| compound | symmetry | case | theory | remark | result | expt. |
|---|---|---|---|---|---|---|
| Zr₂SiAs₃ | P4̄m2, #115 | - | DFT-PBEsol | - | compression modulus 125 GPa | - |
| spinel Co₃Se₄ | Fd3̄m, #227 | (100) surface | DFT-r2SCAN | may be polar | specific surface energy 0.7 J/m2 | - |
| Ba₂CdAs₂ | Cmc2₁, #36 | (150) surface | DFT-r2SCAN | - | specific surface energy 0.6 J/m2 | - |
| Lu7Ta8SbO32 | C2 | - | DFT-r2SCAN | - | total magnetic moment per atom 0.0 Bohr magnetons per atom | - |
| LiTaO₂ | P6₃/mmc, #194 | - | r2SCAN+U | - | compression modulus 176 GPa | - |
| anti-bixbyite Cd₃N₂ | - | non-spin-polarized | r2SCAN+rVV10 | - | atomic volume 16 Å3/atom | - |
| Pd₅BiSe | P4/mmm, #123 | - | DFT-r2SCAN | - | E_f -0.2 eV per atom | - |
| Hf₂AlC MAX phase | P6₃/mmc, #194 | (101̄0) surface | DFT-r2SCAN | - | vacuum work function 3.9 eV | - |
| ZrTi₂O₆ | P1, #1 | - | DFT-HSE06 | - | calculated direct band gap 4.38 eV | - |
| Sc₃Te | Cmcm, #63 | - | r2SCAN+rVV10, with faces that a learned potential relaxed and DFT didn't | - | energy of formation of a 5 nm nanocrystal based on surface slabs optimised with an ML potential instead of DFT -0.468 eV per atom | - |
| NaBa₃N | P6₃/mmc, #194 | - | r2SCAN+rVV10 | the magnetic order is undecided | total magnetic moment per atom 0.1 Bohr magnetons per atom | - |
| TiFe₇ | Im3̄m, #229 | (321) surface | DFT-r2SCAN | - | specific surface energy 2.5 J/m2 | - |
| K₂AuHg | P2₁/m, #11 | - | DFT-r2SCAN | - | total magnetic moment per atom 0.0 Bohr magnetons per atom | - |
| ordered Mg₀.₂Zn₀.₈Se | I4̄, #82 | - | DFT-r2SCAN | - | atomic volume 23 Å3/atom | - |
| MgGa₃₆N₃₆ | P3m1, #156 | non-spin-polarized | DFT-r2SCAN | - | E_f -0.6 eV per atom | - |
| TmZr₂Pd₉ | P4/mmm, #123 | - | DFT-r2SCAN | - | shear modulus G 84 GPa; modulus of elasticity in tension 217 GPa | - |
| Pd₈InSb₂ | C2/m, #12 | (401̄) surface | DFT-r2SCAN | - | vacuum work function 4.7 eV | - |
| Ca23Hf4GeO32 | Cm | - | DFT-r2SCAN | - | ρ 4.24 g/cm^3; ΔE vs. competing phases 47 meV/atom; cohesive energy per atom 6.07 eV per atom | - |
| ordered Hf₀.₂Zr₀.₈C | I4/mmm, #139 | (001) surface | the study of adsorption in HSE06+D4 (starting from r2SCAN's structures) | on one of two sides that nearly tie | adsorption energy of hydrogen from HSE06 with the D4 dispersion correction -0.91 eV; ΔE_ads(OH) at the HSE06-D4 level 0.28 eV; HSE06-D4 adsorption energy of H relative to that of OH -1.19 eV | - |
| perovskite YRuO₃ | - | Cu at an interstitial site (Cuᵢ) | DFT-r2SCAN | may include the filling of a band | Eb of one added Cu atom -3.68 eV | - |
| BeIn₂SiN₄ | I4̄2m, #121 | - | DFT-r2SCAN | - | E_f -0.6 eV per atom | - |
| gamma-Nb₄N₃ | - | - | DFT-r2SCAN | - | E_surf for the lowest-energy termination of the most easily formed face 1.76 J/m2; work function Φ for the most stable facet and termination 3.10 eV | - |
| AgHg2GaTe4 | I-42m | - | the study of doping limits (r2SCAN+rVV10, against HSE06's band edges) | - | depth of the n-type pinning level below the bottom of the conduction band -0.05 eV; p-type doping limit above the VBM 0.18 eV; lower of the n-type and p-type doping limits -0.05 eV | - |
| pyrite-type PtP₂ | - | - | the study of doping limits (r2SCAN, against HSE06's band edges) | - | depth of the n-type pinning level below the bottom of the conduction band -0.64 eV; p-type doping limit above the VBM -1.22 eV; lower of the n-type and p-type doping limits -1.22 eV | - |
| SrAg₂Sn₂ | I4/mmm, #139 | (101) surface | r2SCAN+rVV10 | - | vacuum work function 3.4 eV | - |
| BaCuTeF | P4/nmm, #129 | - | DFT-HSE06 | - | calculated direct band gap 1.94 eV; calculated band-gap energy (incl. SOC) 1.72 eV | band gap = 2.3 eV (P4/nmm, 298 K, bulk), band gap = 2.3 eV (298 K, bulk sample) |
| Rb₄Ag₁₂Al₈Cl | Imm2, #44 | non-spin-polarized | DFT-r2SCAN | - | atomic volume 23 Å3/atom | - |
| Ti₅Ir | Cmmm, #65 | - | DFT-r2SCAN | - | particle elongation (Gibbs–Wulff construction) 1.05; equilibrium crystal shape (ECS) flatness 1.03; weighted surface energy of the Wulff shape 2.06 J/m2; energy of formation for a particle 5 nanometres in size -0.099 eV per atom; Wulff crystal sphericity 0.96 | - |
| AgNb₂Te₄ | Pm, #6 | - | r2SCAN+rVV10 | - | atomic volume 26 Å3/atom | - |
| Ni₂BeSi | Fm3̄m, #225 | C at an interstitial site (Cᵢ) | DFT-r2SCAN | - | Eb of one added C atom -2.89 eV; ΔV_rel(C_i) 10.4 Å³; change in total cell magnetisation on addition of one carbon atom 0.00 Bohr magnetons | - |
| ordered In₂Se₀.₅S₂.₅ | P3m1, #156 | - | DFT-HSE06 | - | calculated Eg 2.1 eV | - |
| Tl₂CuNbS₄ | Fddd, #70 | - | DFT-r2SCAN | - | total magnetic moment per atom 0.0 Bohr magnetons per atom | - |